{"formula": "gray antimony (Sb)", "case": "-1% equibiaxial strain in (0001)", "xc": "LDA", "energy relative to the unstrained cell [meV/atom]": 2.087, "mean in-plane stress, positive in tension [GPa]": -0.928}
{"formula": "GeSiO4", "sg": "C2", "case": "+1.5% uniaxial strain along [100]", "xc": "PBE", "energy relative to the unstrained cell [meV/atom]": 0.564, "uniaxial stress, positive in tension [GPa]": 0.907}
{"formula": "PtNiGeSi", "sg": "Pmn21", "case": "+2.25% shear, axes [100] and [010]", "xc": "PET-OMat-S (machine-learned potential)", "energy relative to the unstrained cell [meV/atom]": 1.507, "shear stress [GPa]": 1.483}
{"formula": "SiGe", "sg": "Pmma", "case": "-3% equibiaxial strain in (010)", "xc": "PET-OMAD-S (machine-learned potential)", "energy relative to the unstrained cell [meV/atom]": 18.85, "mean in-plane stress, positive in tension [GPa]": -4.722}
{"formula": "Ag2NiSn", "sg": "P4/nmm", "case": "-4.5% biaxial strain in the (001) plane, other dimensions held", "xc": "PET-OMAD-S (machine-learned potential)", "energy relative to the unstrained cell [meV/atom]": 55.49, "mean in-plane stress, positive in tension [GPa]": -13.94}
{"formula": "ZrGa2-type TiAl2", "case": "+0.75% equibiaxial strain in (001)", "xc": "EAM (force field)", "energy relative to the unstrained cell [meV/atom]": 0.398, "mean in-plane stress, positive in tension [GPa]": 0.490}
{"formula": "hexagonal diamond Si", "sg": "P63/mmc", "case": "+1.5% biaxial strain in the (0001) plane", "xc": "EDIP (force field)", "energy relative to the unstrained cell [meV/atom]": 6.142, "mean in-plane stress, positive in tension [GPa]": 3.229}
{"formula": "Ta2WMo2C5", "sg": "P3m1", "case": "+1% biaxial strain in the (0001) plane", "xc": "PET-OMAD-S (machine-learned potential)", "energy relative to the unstrained cell [meV/atom]": 3.942, "mean in-plane stress, positive in tension [GPa]": 5.859}
{"formula": "Ba3In2O6", "sg": "I4/mmm", "case": "+2.4% uniaxial deformation along [001]", "xc": "PBEsol", "energy relative to the unstrained cell [meV/atom]": 3.569, "uniaxial stress, positive in tension [GPa]": 2.959}
{"formula": "Cd3S2Se", "sg": "C2/m", "case": "-3.6% equibiaxial strain in (001)", "xc": "PBEsol", "energy relative to the unstrained cell [meV/atom]": 23.53, "mean in-plane stress, positive in tension [GPa]": -5.016}
{"formula": "PtCoSi2", "sg": "Pmc21", "case": "+2.4% uniaxial strain along [100], other dimensions held", "xc": "PET-OMat-S (machine-learned potential)", "energy relative to the unstrained cell [meV/atom]": 4.881, "uniaxial stress, positive in tension [GPa]": 4.803}
{"formula": "MoO3", "case": "free-standing 2D crystal, in-plane εxx = εyy = -1.2%", "xc": "PBEsol", "energy relative to the unstrained cell [meV/atom]": 3.611, "mean in-plane stress, positive in tension [N/m]": -2.267}
{"formula": "ScMg2Se3F", "sg": "P-6m2", "case": "+3% equibiaxial strain in (0001)", "xc": "PBEsol", "energy relative to the unstrained cell [meV/atom]": 16.76, "mean in-plane stress, positive in tension [GPa]": 4.804}
{"formula": "Al2PAs", "sg": "Pm", "case": "+1.6% uniaxial deformation along [010]", "xc": "PBE", "energy relative to the unstrained cell [meV/atom]": 1.939, "uniaxial stress, positive in tension [GPa]": 1.770}
{"formula": "HfGe2SiO8", "sg": "Pm", "case": "under biaxial strain of +1.6% in the (001) plane, other dimensions fixed", "xc": "SevenNet-0 (machine-learned potential)", "energy relative to the unstrained cell [meV/atom]": 8.170, "mean in-plane stress, positive in tension [GPa]": 7.929}
{"formula": "Cu6SnSb", "sg": "Pmm2", "case": "uniaxial [001] strain of +3%, laterally clamped", "xc": "PBE+D3", "remark": "doubtful", "energy relative to the unstrained cell [meV/atom]": 5.057}
{"formula": "Ga4AlP2As3", "sg": "R3m", "case": "-0.75% equibiaxial strain in (0001)", "xc": "GFN1-xTB (tight binding)", "energy relative to the unstrained cell [meV/atom]": 1.099, "mean in-plane stress, positive in tension [GPa]": -1.038}
{"formula": "SnSi2Ge3", "sg": "Imm2", "case": "-2% uniaxial deformation along [010]", "xc": "GFN1-xTB (tight binding)", "energy relative to the unstrained cell [meV/atom]": 3.030, "uniaxial stress, positive in tension [GPa]": -2.001}
{"formula": "CuAl5", "sg": "P-3m1", "case": "-1.5% uniaxial deformation along [0001]", "xc": "EAM (force field)", "energy relative to the unstrained cell [meV/atom]": 0.884, "uniaxial stress, positive in tension [GPa]": -1.181}
{"formula": "AgIn", "sg": "P3m1", "case": "+1.6% biaxial strain in the (0001) plane", "xc": "PBEsol", "energy relative to the unstrained cell [meV/atom]": 2.325, "mean in-plane stress, positive in tension [GPa]": 1.135}
{"formula": "LiAgNb2O6", "sg": "R3", "case": "+2.4% equibiaxial strain in (0001)", "xc": "PBE", "energy relative to the unstrained cell [meV/atom]": 11.52, "mean in-plane stress, positive in tension [GPa]": 6.164}
{"formula": "15R-ZnS", "case": "uniaxial [11-20] strain of -3.6%, laterally clamped", "xc": "Stillinger-Weber (force field)", "energy relative to the unstrained cell [meV/atom]": 13.04, "uniaxial stress, positive in tension [GPa]": -7.201}
{"formula": "Co5Cu", "sg": "P-6m2", "case": "under biaxial strain of +3% in the (0001) plane, other dimensions fixed", "xc": "PBE", "remark": "doubtful", "energy relative to the unstrained cell [meV/atom]": 27.01}
{"formula": "CuCrTe2", "sg": "P-4m2", "case": "+2% uniaxial strain along [100]", "xc": "SevenNet-0 (machine-learned potential)", "energy relative to the unstrained cell [meV/atom]": 1.254, "uniaxial stress, positive in tension [GPa]": 0.735}